GGA-PBEsol gives a TaWN(10-10) slab (P31m, no. 157) (4.5 Å film) a surface energy σ of 2.84 J/m².
r²SCAN gives hafnium incorporated on the bismuth sublattice in R-phase bismuth ferrite (1 in 6) a cell parameter a of 5.531 Å, a unit-cell edge length c of 13.92 Å, an avg. dopant–NN distance (6 neighbors) of 2.120 Å and a relative variation of the volume per atom of -1.300 %.